Simulation summary

With DFT (LDA), we obtain for a neutral Mg vacancy in Na2MgC2O6 (R-3) (44-atom cell) a calculated widest gap near the Fermi level of 4.589 eV and a calculated gap between filled and empty levels of 0.000 eV.